Simulation summary

At the PBEsol level, tetragonal PdFeAs (P4/nmm, No. 129) (lattice fixed to that of FePdP) shows a reflectance at 589 nm of 50.33 %, a refractive index at 589 nm of 2.916, an extinction coefficient at 589 nm of 2.854, a refractive index at 193 nm of 2.030 and an extinction coefficient at 193 nm of 1.745.
According to PBEsol, HgPtF6 (R-3) (remark: doubtful) has a reflectance at 589 nm of 14.44 %, a refractive index at 589 nm of 2.222, an extinction coefficient at 589 nm of 0.084, a refractive index at 193 nm of 1.529 and an extinction coefficient at 193 nm of 1.339.
According to r2SCAN, tetragonal PtBaK2O4 (I-4m2, No. 119) (+2% biaxial strain in (001), no Poisson relaxation) has a reflectance at 589 nm of 13.88 %, a refractive index at 589 nm of 1.247, an extinction coefficient at 589 nm of 0.862, a refractive index at 193 nm of 2.408 and an extinction coefficient at 193 nm of 0.788.
According to mBEEF, orthorhombic TiZr2NbN2 (Amm2, No. 38) (lattice fixed to that of HfZr2TiN2) has a reflectance at 589 nm of 50.85 %, a refractive index at 589 nm of 3.348, an extinction coefficient at 589 nm of 2.888, a refractive index at 193 nm of 1.676 and an extinction coefficient at 193 nm of 2.143.
At the PBEsol level, tetragonal Sn3InPt4La2 (P-4m2, No. 115) shows a reflectance at 589 nm of 53.05 %, a refractive index at 589 nm of 2.476, an extinction coefficient at 589 nm of 3.002, a refractive index at 193 nm of 1.552 and an extinction coefficient at 193 nm of 1.949.
At the SOGGA11 level, orthorhombic Al3TaTi2 (Cmmm, No. 65) (-3.6% [100] uniaxial strain) shows a reflectance at 589 nm of 51.33 %, a refractive index at 589 nm of 3.106, an extinction coefficient at 589 nm of 2.944, a refractive index at 193 nm of 1.440 and an extinction coefficient at 193 nm of 2.904.
At the PBEsol level, stannite SnHgCu2Se4 (I-42m, No. 121) shows a reflectance at 589 nm of 31.32 %, a refractive index at 589 nm of 2.917, an extinction coefficient at 589 nm of 1.283, a refractive index at 193 nm of 1.848 and an extinction coefficient at 193 nm of 1.958.
At the r2SCAN level, NbRu3 (I4/mmm) (on the lattice of NbAl3) shows a reflectance at 589 nm of 71.52 %, a refractive index at 589 nm of 3.358, an extinction coefficient at 589 nm of 5.307, a refractive index at 193 nm of 0.769 and an extinction coefficient at 193 nm of 2.564.
At the AK13 level, CuAsN2 (Fdd2) (I-4 order) shows a reflectance at 589 nm of 31.73 %, a refractive index at 589 nm of 3.235, an extinction coefficient at 589 nm of 1.009, a refractive index at 193 nm of 2.139 and an extinction coefficient at 193 nm of 1.124.
According to OFR2, trigonal AlB2N2Sb (P3m1, No. 156) has a reflectance at 589 nm of 13.94 %, a refractive index at 589 nm of 1.808, an extinction coefficient at 589 nm of 0.720, a refractive index at 193 nm of 3.171 and an extinction coefficient at 193 nm of 2.159.
At the PBEsol level, purple plague (AuAl2) (Fm-3m, No. 225) (under +3% shear between [001] and [110]) shows a reflectance at 589 nm of 23.88 %, a refractive index at 589 nm of 1.981, an extinction coefficient at 589 nm of 1.234, a refractive index at 193 nm of 0.719 and an extinction coefficient at 193 nm of 2.000.
At the PBEsol level, tetragonal GaLu4Mg3 (P4/mmm, No. 123) shows a reflectance at 589 nm of 56.70 %, a refractive index at 589 nm of 2.330, an extinction coefficient at 589 nm of 3.230, a refractive index at 193 nm of 1.098 and an extinction coefficient at 193 nm of 2.135.
At the r2SCAN+D4 level, monoclinic SbTeSe3 (P2_1/m, No. 11) (pressurized to 1.5 GPa) (remark: doubtful: the cell's symmetry or starting geometry may have kept it from a lower structure) shows a reflectance at 589 nm of 40.77 %, a refractive index at 589 nm of 2.846, an extinction coefficient at 589 nm of 2.105, a refractive index at 193 nm of 1.196 and an extinction coefficient at 193 nm of 1.704.
According to r2SCAN, Zr5Cu3 (P4/mmm) (+0.5% biaxial strain in the (001) plane) has a reflectance at 589 nm of 56.43 %, a refractive index at 589 nm of 3.131, an extinction coefficient at 589 nm of 3.418, a refractive index at 193 nm of 1.170 and an extinction coefficient at 193 nm of 2.004.
According to HSE06+BSE, normal spinel magnesium aluminate has a reflectance at 589 nm of 7.813 % and a refractive index at 589 nm of 1.776. When it is measured, the refractive index is 1.718 (spinel, at 589 nm, red gem spinel).
According to r2SCAN, tetragonal MnK2FCl4 (P4/mmm, No. 123) has a reflectance at 589 nm of 11.02 %, a refractive index at 589 nm of 1.853, an extinction coefficient at 589 nm of 0.436, a refractive index at 193 nm of 1.583 and an extinction coefficient at 193 nm of 0.149.